Br1 Ca2 Na1 Pb1 Se3 in Pmmm, (010) surface | r²SCAN | surface energy: 0.27 J/m2